{"formula": "stannite Cu2CdSnS4", "sg": "I-42m, #121", "case": "Cu_Cd", "xc": "r2SCAN with HSE06 band edges", "charge-state transition level (0/−) referenced to the VBM [eV]": 0.12, "charge-state transition level (0/−) under the CBM [eV]": 0.95}